crystal, symmetry, method, remark, formation energy from the elements [eV/atom]
Bi2Se3O10, C2/c, mBEEF, doubtful: it includes the strain energy of another functional's geometry, -1.08